Crystal	Symmetry	System	Method	Remark	Result
Ta₄WRu₃	P4/mmm	-	PBEsol	-	C33 415.6 GPa; C44 92.67 GPa; Poisson's ratio (Voigt–Reuss–Hill average) 0.381
AgCu₂Pt	I-4m2	-	PET-OMat-S (machine-learned potential)	-	Voigt–Reuss–Hill shear modulus 33.00 GPa; E_Hill 92.14 GPa; C11 164.2 GPa; C12 147.9 GPa; C13 128.9 GPa; C33 190.5 GPa
Be2Zn4S2Te3Se	C2	-	r²SCAN+D3(BJ)	-	mean clamped-ion dielectric constant 6.686; polarization-averaged long-wavelength refractive index 2.586
L12-ordered Ni₃Co	-	+2.4% biaxial strain in (001), no Poisson relaxation	HSE06	doubtful: the cells may be in different spin or electronic states, so their differences needn't come from the stated change; without LO-TO splitting	highest phonon wavenumber at q = 0 (without LO–TO splitting) 272 1/cm
Y₂ZrScP₂	Immm	under biaxial strain of -1.6% in the (001) plane	PET-OMAD-S (machine-learned potential)	-	E_strained − E_unstrained 5.573 meV atom⁻¹; average in-plane normal stress (+ tensile, − compressive) -2.871 GPa
Cs₂KMoBrF₅	I4mm	-	HSE06	-	highest zone-center phonon frequency of the computed cell 479.4 1/cm
Ti2VRh9	P-3m1	-	revTPSS	doubtful: it includes the strain energy of another functional's geometry	energy relative to the composition-weighted average of TiRh₃ and VRh₃ in their Pm-3m forms -6.894 meV atom⁻¹
AsF₃	Cmcm	-	HSE06+D3	-	average volume per atom 14.4 Å³/atom
KAlSe₂	I-42d	-	PBEsol	-	mean clamped-ion dielectric constant 4.771; polarization-averaged long-wavelength refractive index 2.184; birefringence (ne − no) -0.072
CdAl₂S₄	P-42m	-	PBEsol	-	static εr 8.3
Ti₆Nb₃Ni₂Pd	Cmmm	-	PBEsol	doubtful: it relaxed to a cell whose proportions differ from the given one's by over 8%	density of electronic states g(E) within roughly 0.4 eV on either side of the Fermi level 1.065 states/eV per atom; Voigt–Reuss–Hill shear modulus 50.01 GPa; E_Hill 135.6 GPa; highest zone-center phonon frequency of the computed cell 271.9 1/cm; energy relative to the composition-weighted average of Ti₂NbPd and Ti₂NbNi in their P4/mmm forms 7.771 meV atom⁻¹; Poisson's ratio (Voigt–Reuss–Hill average) 0.355
Sr2LaNbO6	I4/m	-	HSE06	without LO-TO splitting	highest phonon wavenumber at q = 0 (without LO–TO splitting) 798 1/cm
In3Al2N4Sb	R3m	-	PBEsol	-	calculated bandgap 0.00 eV
NaCaBi	F-43m	-	mBEEF	-	ΔEf -0.71 eV/atom
Hf2InN	R-3m	-	HSE12s	-	average volume per atom 16.8 Å³/atom
CrRh	P4/mmm	-	OFR2	-	ΔEf 0.00 eV/atom
GaAsS4	I-4	on the lattice of AlAsS4	mBJ	-	calculated min. direct gap 2.974 eV
LaMgNi₂Ga₂	P-3m1	at a pressure of 9 GPa	PET-OMat-S (machine-learned potential)	without LO-TO splitting	highest phonon wavenumber at q = 0 (without LO–TO splitting) 329 1/cm
ZnSiN₂	R-3m	under uniaxial strain of +1.5% in the [0001] direction	HSE06	-	calculated min. direct gap 4.295 eV
In₄N₃Sb	R3m	-	HSE06	-	calculated bandgap 0.00 eV
MgHgSe₂	R3m	-	PET-OMat-S (machine-learned potential)	-	average volume per atom 28.8 Å³/atom
CaCu₂GaGe	I4mm	-	r2SCAN	-	average volume per atom 17.4 Å³/atom
HfSiCSn	P3m1	-	r2SCAN	-	average volume per atom 18.8 Å³/atom
NbCu₃	P4/mmm	-	SG4	-	lowest optical phonon frequency at Γ (imaginary shown as negative) 132.8 1/cm
NbZrS₂Te₂	Cm	-	HSE06+D3(BJ)	-	bulk modulus B 44 GPa
Sr₂CuO₃	Immm	-	optPBE-vdW	-	ΔEf -2.33 eV/atom
IrRh₂Te₃S₆	C2/m	-	PBEsol	-	bulk modulus B 80 GPa
SnZn₄Se₅	I-4	-	HSE06	-	ΔEf -0.67 eV/atom
Lu₂Sc₂InN₅	R3m	-	PBEsol	-	C13 95.97 GPa; C33 380.5 GPa; C44 114.5 GPa; Poisson's ratio (Voigt–Reuss–Hill average) 0.226; longitudinal wave velocity of the polycrystalline aggregate 6.574 km s⁻¹; speed of sound (shear waves, polycrystal) 3.910 km s⁻¹
MgCuTe₂	Amm2	-	r2SCAN	-	average volume per atom 25.2 Å³/atom
BaSrSn₂Se₄	P2/m	-	PBEsol	-	bulk modulus B 48 GPa
ZrIrCuAl	F-43m	-	SevenNet-l3i5 (machine-learned potential)	-	lowest optical phonon frequency at Γ (imaginary shown as negative) 67.19 1/cm